DFT results

Crystal	Case	Method	Remark	Shift of the onset of the O K-edge absorption (relative to the same atom without the defect) [eV]	Shift of the centroid of the O K-edge absorption (relative to the same atom without the defect) [eV]
non-crystalline InGaZnO4 formed by cooling at 3 kelvin per picosecond	O atom (neighbours Ga at 1.82 Å (which has 4 O), Zn at 1.98 Å (5 O), Zn at 2.03 Å (4 O), In at 2.24 Å (6 O); 2.3 Å from the defect) at an O vacancy (charge +2; the missing O was bonded to 2 Ga and 2 Zn; nearest metals Ga at 2.1 Å, Zn at 2.2 Å, Zn at 2.3 Å, Ga at 2.3 Å and In at 3.4 Å)	r2SCAN with half a core hole	such values missed their lab check; a learned potential made the glass	-0.37	-0.39
Ga2O3 in the amorphous phase	O atom (neighbours Ga at 1.82 Å (which has 4 O), Ga at 1.87 Å (5 O), Ga at 1.94 Å (5 O); 3.14 Å from the defect) at an O vacancy (charge +2; the missing O was bonded to 3 Ga; nearest metals Ga at 1.8 Å, Ga at 2.2 Å, Ga at 2.4 Å, Ga at 2.4 Å and Ga at 3.2 Å)	r2SCAN with half a core hole	such values missed their lab check; a learned potential made the glass; includes a lasting rearrangement of the glass	0.62	0.65
amorphous In-Zn-O with In:Zn = 1:1	O atom (neighbours Zn at 1.94 Å (which has 4 O), Zn at 1.97 Å (4 O), In at 2.13 Å (6 O); 2.43 Å from the defect) at an O vacancy (charge +2; the missing O was bonded to 4 In; nearest metals In at 2.1 Å, In at 2.3 Å, In at 2.3 Å, In at 2.6 Å and Zn at 3.0 Å)	r2SCAN with half a core hole	such values missed their lab check; a learned potential made the glass	-0.67	-0.20
In-Ga-Zn oxide (amorphous, 5:1:3 metal atomic ratio)	O atom (of a hydroxyl; neighbours Ga at 1.96 Å (which has 4 O), In at 2.27 Å (6 O), In at 2.30 Å (6 O); H at 1.001 Å; 1.0 Å from the defect) at interstitial H (charge +1; as a hydroxyl; nearest metals Zn at 2.4 Å, In at 2.6 Å, Ga at 2.6 Å, In at 2.8 Å and In at 3.1 Å)	r2SCAN with half a core hole	such values missed their lab check; a learned potential made the glass	1.88	1.63